Calculations on Cl6MnPb (space group #146) with r2SCAN meta-GGA yield a magnetic moment of 0.4 μB/atom.
Calculations on ordered Ge2.5Si0.5N4 (space group #216) ((001) biaxial strain, ε = -2%) with DFT (PBEsol) (remark: doubtful) yield a total energy per atom referenced to zero strain of 11.42 meV per atom.
Calculations on Bi2MnNa2Zn (space group #115) with DFT (PBE) (remark: doubtful) yield a N(E) within ~0.4 eV of E_F of 0.095 states/eV per atom.
With GFN1-xTB (tight binding), we obtain for ordered NbMoS1.5Se2.5 (space group #156) a volume of 18 A^3/atom.